Simulation summary

Formula & Space group & System & Functional & Remark & Result & observed \\
\hline
Mg2Nb2O7 & C2/m & - & PBEsol & - & effective mass of electrons 1.86 m0 & - \\
tetragonal Ba$_{2}$CaNAs & P4/mmm & - & PET-OMat-S (machine-learned potential) & without LO-TO splitting & highest optical phonon frequency at Γ 219 cm^-1 & - \\
epsilon-Bi$_{2}$O$_{3}$ & - & +1% uniaxial strain along [100] & PBEsol & - & E$_{onset}$ (α = 10 μm⁻¹) 3.086 eV; reflectance R at λ = 589 nm 21.40 %; refractive index at 589 nm 2.722; extinction coefficient at 589 nm 0.000; refractive index at 193 nm 2.032; extinction coefficient at 193 nm 1.793 & unstrained Bi2O3 (α (bismite), P21/c): refractive index = 2.42 (at 589 nm) \\
orthorhombic In$_{7}$P$_{3}$As$_{3}$Sb & Imm2 & - & PBEsol & - & cell volume per atom 27.8 Å³/atom & - \\